Simulation summary

Within EAM (force field), the Ni4PdPt2 (11-20) surface [R3m] (6.6 Å film) is found to have a surface energy σ of 2.09 J m⁻².
The (100) surface of ScB4 [P4/mbm] (6.9 Å film) was studied in SevenNet-0 (machine-learned potential), where its surface energy σ equals 2.01 J m⁻².
Within DFT-PBEsol, the ordered LaAs0.5Sb0.5 (11-20) surface [P63/mmc] (11.0 Å film) is found to have a surface energy σ of 0.98 J m⁻².
The (100) surface of Ti6RuFe [I4/mmm] (8.5 Å film) was studied in PET-OMat-S (machine-learned potential), where its surface energy σ equals 1.72 J m⁻².
the CrW2 (101) surface [I4/mmm] (11.6 Å film) was studied in DFT-HSE06 (remark: doubtful: it includes the strain energy of another functional's geometry), where its surface energy σ equals 4.22 J m⁻².
the BaCoNiP2 (100) surface [I-4m2] (3.8 Å film) was studied in DFT-r2SCAN, where its surface energy σ equals 0.99 J m⁻².
Within DFT-r2SCAN, the Al4NiRh2 (10-11) surface [R-3m] (14.1 Å film) is found to have a surface energy σ of 2.08 J m⁻².
the CeIrSb (010) surface [Pnma] (6.8 Å film) was studied in MS-B86bl (remark: doubtful: it includes the strain energy of another functional's geometry), where its surface energy σ equals 1.17 J m⁻².